Computed values

Within ωB97M-V//r2SCAN+rVV10 with a CCSD(T) cluster correction, the reaction O-AlCl2* + H2O + H2O → O-AlCl(OH)* + HCl + H2O (co-reactant's ligand exchange; following O-H* + AlCl3 → O-AlCl2* + HCl; the grafted Al is bonded to one O and one OH of the surface) on α-cristobalite SiO₂(101) with single silanols (one OH per surface Si) at 4.9 per nm² (surface supercell of 1.63 nm²) (remark: r2SCAN+rVV10 missed its lab check on barriers; a lower path may exist; the saddle covers only part of the step) is found to have an Ea from the adsorbed state of 1.50 eV, an ETS − E(separated reactants) of 0.02 eV, a reverse activation energy from the adsorbed products of 0.54 eV and an overall barrier height, largest energy difference between any state and a later, higher one, counting desorption of 1.59 eV.